DFT results

r²SCAN gives Pd migration along the Σ5 (310)[001] symmetric tilt grain boundary in fcc Cu (remark: this method missed its lab check) a migration barrier of the pair of substitutional Pd and a vacancy on Cu sites (along [001]) of 0.98 eV, a migration barrier of the pair of substitutional Pd and a vacancy on Cu sites (along [1-30]) of 1.17 eV, a migration barrier of the Pd interstitial or interstitialcy (along [001]) of 1.13 eV and a migration barrier of the Pd interstitial or interstitialcy (along [1-30]) of 1.24 eV.